Computed values

Formula; Theory; Remark; Result; experiment
single-layer InSe on a Sn(101) electrode; r2SCAN+rVV10 with HSE06 band edges; this method failed a lab check: a barrier's change between two contacts, against spectra; "n-type SBH 0.38 eV; p-type SBH 2.032 eV"; -
monolayer h-BN on Zn(0001); r2SCAN+rVV10 with HSE06 band edges; -; "n-type SBH 2.778 eV; p-type SBH 2.843 eV"; -
ZrSi/Si(110) metal-semiconductor junction, with interfacial Sc; r2SCAN with HSE06 band edges; this method failed its lab check; "n-type SBH 0.29 eV; p-type SBH 0.83 eV"; -
IrSi/ZnO(0001) metal-semiconductor junction; r2SCAN with HSE06 band edges; this method failed its lab check; "n-type SBH 0.44 eV; p-type SBH 2.06 eV"; -
Rh2Ge/BeTe(001) metal-semiconductor junction; r2SCAN with HSE06 band edges; "this method failed a lab check: a barrier's change between two contacts on one III–V crystal; this method failed a lab check: a barrier's change between two nitrides or other such compounds on Si or Ge"; "n-type SBH 2.03 eV; p-type SBH 0.38 eV"; -
Ni2In3/Si(110) metal-semiconductor junction; r2SCAN with HSE06 band edges; this method failed its lab check; "n-type SBH 0.51 eV; p-type SBH 0.61 eV"; -
single-layer WSi2N4 on a NiAl(110) electrode; r2SCAN+rVV10 with HSE06 band edges; this method failed a lab check: a barrier's change between two contacts, against spectra; "n-type SBH 1.643 eV; p-type SBH 1.051 eV"; -
Fe/ZnO(0001) metal-semiconductor junction; r2SCAN with HSE06 band edges; this method failed its lab check; "n-type SBH 0.10 eV; p-type SBH 2.40 eV"; -
Ni2Si/Si(110) metal-semiconductor junction; r2SCAN with HSE06 band edges; this method failed its lab check; "n-type SBH 0.44 eV; p-type SBH 0.68 eV"; Ni2Si on Si: Schottky barrier for electrons 0.66 eV (n-type)
Os/GaAs(110) metal-semiconductor junction; r2SCAN with HSE06 band edges; "this method failed a lab check: a barrier's change between two contacts on one III–V crystal; this method failed a lab check: a barrier's change between two nitrides or other such compounds on Si or Ge"; "n-type SBH 0.51 eV; p-type SBH 0.71 eV"; -
tetragonal MnGa(110) contact to tetragonal LaOF(101); r2SCAN+rVV10 with HSE06 band edges; this method failed a lab check: a barrier's change between two metals on one substrate; "n-type SBH 3.02 eV; p-type SBH 3.38 eV"; -
cubic Co2MnSi(110) contact to tetragonal Ga2AsP(100) [zincblende (110)]; r2SCAN+rVV10 with HSE06 band edges; this method failed a lab check: a barrier's change between two metals on one substrate; "n-type SBH 0.66 eV; p-type SBH 1.10 eV"; -
In(101) coating on SiO2(001) (α-cristobalite type); r2SCAN+rVV10 with HSE06 band edges; -; n-type SBH 3.09 eV; -
TaAl3/CdTe(001) metal-semiconductor junction; r2SCAN with HSE06 band edges; this method failed its lab check; "n-type SBH 0.25 eV; p-type SBH 0.99 eV"; -
rhombohedral Ti8C5(0001) contact to rocksaline MgMoN2(0001); r2SCAN+rVV10 with HSE06 band edges; this method failed a lab check: a barrier's change between two metals on one substrate; "n-type SBH 1.54 eV; p-type SBH -0.26 eV"; -
VIr on O-terminated diamond(110); r2SCAN with HSE06 band edges; this method failed its lab check; "n-type SBH 3.16 eV; p-type SBH 2.14 eV"; -
rhombohedral Ni3S2(01-12) contact to ferroelectric orthorhombic HfO2(110); r2SCAN+rVV10 with HSE06 band edges; this method failed a lab check: a barrier's change between two metals on one substrate; "n-type SBH 2.47 eV; p-type SBH 3.57 eV"; -
Zr0.2Si0.8O2 gate dielectric on single-layer WSe2; r2SCAN with hybrid band edges; "a learned potential made the glass; this method failed its lab check"; "CBO (barrier for electrons) 2.166 eV; VBO (barrier for holes) 5.052 eV"; -
Hf(0001) coating on berlinite-structured GaPO4(01−12); r2SCAN+rVV10 with HSE06 band edges; -; n-type SBH 2.25 eV; -
monolayer WSSe (S side down) on Cu(111); r2SCAN+rVV10 with HSE06 band edges; this method failed a lab check: a barrier's change between two contacts, against spectra; "n-type SBH 0.401 eV; p-type SBH 1.529 eV"; -
NbPt2/AlN(000-1) metal-semiconductor junction; r2SCAN with HSE06 band edges; this method failed its lab check; "n-type SBH 2.88 eV; p-type SBH 2.73 eV"; -
Ni2B on AlGaAs2(110); r2SCAN with HSE06 band edges; this method failed its lab check; "n-type SBH 0.85 eV; p-type SBH 0.89 eV"; -
α2-Ti3Al(0001) contact to ε-ZnO2H2(010); r2SCAN+rVV10 with HSE06 band edges; this method failed a lab check: a barrier's change between two metals on one substrate; "n-type SBH 0.77 eV; p-type SBH 4.16 eV"; -
Fe(110) on Nb2O5(100) (B-type pentoxide structure); r2SCAN+rVV10 with HSE06 band edges; -; n-type SBH 0.69 eV; -
tetragonal TiAl(001) contact to tetragonal InPS4(100); r2SCAN+rVV10 with HSE06 band edges; this method failed a lab check: a barrier's change between two metals on one substrate; "n-type SBH 1.47 eV; p-type SBH 2.00 eV"; -
NiSb/ZnO(10-10) metal-semiconductor junction; r2SCAN with HSE06 band edges; this method failed its lab check; "n-type SBH 0.06 eV; p-type SBH 2.44 eV"; -
PtSb/BAs(001) metal-semiconductor junction; r2SCAN with HSE06 band edges; this method failed its lab check; "n-type SBH 1.34 eV; p-type SBH 0.42 eV"; -
orthorhombic Pd3Te2(010) contact to monoclinic Y2MoO6(100); r2SCAN+rVV10 with HSE06 band edges; this method failed a lab check: a barrier's change between two metals on one substrate; "n-type SBH 0.88 eV; p-type SBH 2.45 eV"; -
Ru(0001) coating on rock salt-structured MgO(001); r2SCAN+rVV10 with HSE06 band edges; -; n-type SBH 3.75 eV; -
monoclinic Ni3Sn4(20-1) contact to monoclinic LuTaO4(010); r2SCAN+rVV10 with HSE06 band edges; this method failed a lab check: a barrier's change between two metals on one substrate; "n-type SBH 0.79 eV; p-type SBH 4.91 eV"; -
hexagonal Mg(0001) contact to trigonal ZrS2(0001); r2SCAN+rVV10 with HSE06 band edges; this method failed a lab check: a barrier's change between two metals on one substrate; "n-type SBH 0.22 eV; p-type SBH 1.45 eV"; -
orthorhombic W2C(101) contact to trigonal La2O3(01-11); r2SCAN+rVV10 with HSE06 band edges; this method failed a lab check: a barrier's change between two metals on one substrate; "n-type SBH 1.50 eV; p-type SBH 3.77 eV"; -